First-principles data

Calculations on antipolar orthorhombic (Pbca) ZrO2 with Ge on 12.5% of the cation sites, with the dopants filling adjacent cation planes in turn, normal to the polar phase's a axis (stress-free, Zr28Ge4O64 cell) with HSE06 on r²SCAN+rVV10 geometries (remark: not checked against measurements) yield a theoretical E$_g$ (counting any defect levels) of 4.67 eV. Calculations on GaN in the flat-layer P6_3/mmc-type hexagonal structure (planarity imposed), cation sites 12.5% occupied by Ge and 4.17% vacant for charge neutrality (stress-free, one quasi-random Ga40Ge6N48 cell) with LDA (remark: the same calculation in HSE06 missed its lab check) yield a theoretical E$_g$ (counting any defect levels) of 1.39 eV. Calculations on antipolar orthorhombic (Pbca) ZrO2 with Nd on 6.25% of the cation sites and compensating vacancies on 1.56% of the O sites (stress-free, one quasi-random Zr30Nd2O63 cell) with HSE06 on r²SCAN+rVV10 geometries (remark: not checked against measurements; 4f levels left out) yield a theoretical E$_g$ (counting any defect levels) of 4.94 eV. Calculations on t-HfO$_2$ (P42/nmc) (clamped to the polar phase's (101) plane at -2% biaxial strain, in its own lowest orientation) with r²SCAN (remark: not checked against measurements) yield a theoretical E$_g$ of 5.25 eV. Calculations on rutile TiO2 with 4 F for O and 1 Ti vacancy in 16 formula units (lowest arrangement found, stress-free, space group P1) with DD-PBE0 on r²SCAN+rVV10 geometries (remark: not checked against measurements) yield a theoretical E$_g$ of 3.34 eV. Calculations on an anatase TiO$_2$ supercell of 16 formula units with 1 Mg and 2 Ta substituting for Ti (lowest arrangement found, stress-free, space group P-4m2) with r²SCAN+rVV10 (remark: not checked against measurements) yield a theoretical E$_g$ of 2.59 eV. With HSE06 on r²SCAN+rVV10 geometries, we obtain for polar orthorhombic (Pca21) ZrO2 with Sc on 6.25% of the cation sites, compensating vacancies on 1.56% of the O sites and uncompensated vacancies on 1.56% of the O sites (stress-free, one quasi-random Zr30Sc2O62 cell, uniform polarization reversal through the tetragonal structure) a theoretical E$_g$ (at the transition state) of 2.21 eV. With HSE06 on r²SCAN+rVV10 geometries, we obtain for (Zn, Ta) co-doped layered hexagonal AlN with 25% Zn and 12.5% Ta on the cation sites, layers held flat (stress-free, one quasi-random Al30Zn12Ta6N48 cell) (remark: this method missed its lab check) a theoretical E$_g$ (counting any defect levels) of 1.86 eV. Calculations on tetragonal (P42/nmc) Hf0.5Zr0.5O2 with Si on 6.25% of the cation sites and uncompensated vacancies on 1.56% of the O sites (stress-free, one quasi-random Hf15Zr15Si2O63 cell) with LDA (remark: not checked against measurements; the tetragonal cell is distorted, and is tetragonal only on average) yield a theoretical E$_g$ (counting any defect levels) of 1.05 eV. Calculations on polar orthorhombic (Pca21) HfO$_2$ with Gd on 3.12% of the cation sites and Nb on 3.12% of the cation sites (stress-free, one quasi-random Hf30GdNbO64 cell, uniform polarization reversal through the tetragonal structure) with HSE06 on r²SCAN+rVV10 geometries (remark: 4f levels left out) yield a theoretical E$_g$ (at the transition state) of 4.92 eV. Calculations on polar orthorhombic (Pca21) ZrO2 with Nb on 3.12% of the cation sites and N on 1.56% of the anion sites (stress-free, one quasi-random Zr31NbO63N cell, uniform polarization reversal with oxygen crossing the cation planes, through Pbcm) with HSE06 on r²SCAN+rVV10 geometries yield a theoretical E$_g$ (at the transition state) of 4.68 eV. With r²SCAN, we obtain for the antipolar Pbca phase of Hf$_{0.5}$Zr$_{0.5}$O$_2$ with Gd and Ta substituted on 3.12% and 3.12% of the cation sites, respectively (stress-free, one quasi-random Hf15Zr15GdTaO64 cell) (remark: not checked against measurements; 4f levels left out) a theoretical E$_g$ (counting any defect levels) of 4.22 eV. With HSE06 on r²SCAN+rVV10 geometries, we obtain for ZrO$_2$:Si in the polar orthorhombic phase at 6.25% cation substitution, the dopants filling adjacent (010) cation planes in turn (stress-free, Zr30Si2O64 cell, lowest unconstrained path found for polarization reversal in 32 formula units) a theoretical E$_g$ (at the transition state) of 5.52 eV. Calculations on the polar Pca2₁ phase of ZrO$_2$ with 3.12 cat.% Sc and F on 1.56% of anion sites (stress-free, one quasi-random Zr31ScO63F cell) with r²SCAN+rVV10 (remark: not checked against measurements) yield a theoretical E$_g$ (counting any defect levels) of 4.40 eV. With HSE06 on r²SCAN+rVV10 geometries, we obtain for monoclinic HfO$_2$ of space group P21/c doped with Al at a 6.25% cation-site fraction and F at a 3.12% anion-site fraction (stress-free, one quasi-random Hf30Al2O62F2 cell) (remark: not checked against measurements) a theoretical E$_g$ (counting any defect levels) of 5.68 eV. Calculations on wurtzite AlN with 8.33% La on the cation sublattice, the La atoms occupying only every other basal plane (stress-free, Al44La4N48 cell) with HSE06 (remark: this method missed its lab check) yield a theoretical E$_g$ (counting any defect levels) of 4.04 eV.